DFT results

Within r2SCAN+rVV10, CoFe2S6 [P21, monoclinic] is found to have a ΔEf of -0.53 eV atom⁻¹. Within r²SCAN, CsKHgTe2 [I-4m2, tetragonal] is found to have a ΔEf of -0.78 eV atom⁻¹.